DFT results

Hf2S2TeSe, sheet / DFT (PBEsol) (remark: doubtful: the reference from which the result counts may be unsound) / E_mix (reference: HfSTe and HfSSe sheets of the same type) 2.099 meV atom⁻¹